First-principles data

Task: estimate the DFT (r2SCAN) result for SrCd2O3 (Immm).
Answer: computed lowest direct bandgap 1.071 eV

Q: What does HSE06+BSE give for K3H2Cl (P-3m1, trigonal)?
A: The binding energy of the lowest zero-momentum exciton is 1.258 eV, the E_opt (first bright exciton) is 3.693 eV and the n_BSE(589 nm) is 1.880.

Task: estimate the SevenNet-l3i5+D3(BJ) (machine-learned potential) result for ZnCs4P2 (R-3m, rhombohedral) (ε_biax = -0.8% in the (0001) plane).
Answer: E_strain 0.427 meV per atom and average of the two in-plane principal stresses (tension taken as positive) -0.201 GPa

Task: estimate the DFT (r2SCAN) result for Hg3Se2Cl2 (I213, cubic).
Answer: lowest zone-center optical phonon frequency (negative if imaginary) 21.32 cm^-1

Task: estimate the r²SCAN+rVV10 result for Ta3NbCr8 (P-4m2).
Answer: N(E) within ~0.4 eV of E_F 0.979 states/eV per atom

Task: estimate the hybrid DFT (HSE06) result for PtBa2O4 (Pbam, orthorhombic).
Answer: average volume per atom 16.0 Å3/atom

Task: estimate the LDA+U result for ordered Cd0.25Zn0.75Se0.75Te0.25 (Pmm2, orthorhombic) (-1.2% axial strain in the [010] direction).
Answer: computed lowest direct bandgap 0.653 eV

Task: estimate the DFT (LDA) result for BiKTe2 (R-3m, rhombohedral).
Answer: average volume per atom 34.8 Å3/atom